## Pb4SSe2Te in R3m, at 2 GPa
DFT-HSE06 results
remark: without LO-TO splitting
top zone-centre optical mode: 209 cm-1

## W2TaN3 in R32
PET-OMAD-S (machine-learned potential) results
transverse wave speed cT in a polycrystalline solid: 3.146 km s⁻¹
θD^el: 481.2 K

## RuNi in P4/mmm
DFT-r2SCAN results
E_form: 0.2 eV/atom

## Y3CdC in Pm-3m
DFT-r2SCAN results
E_form: -0.5 eV/atom

## CrNb7 in Cmmm
SevenNet-0 (machine-learned potential) results
lowest zone-center optical phonon frequency (negative if imaginary): 64.62 cm-1

## Au2Rb2SeS3 in Amm2
WC results
V/N: 26 Å^3/atom

## AgSrP in P-6m2, in the unit cell of SrPdP
rSCAN results
calculated E_gap: 0.0 eV

## In3MgO in Pm-3m
DFT-PBEsol results
E_form: -0.2 eV/atom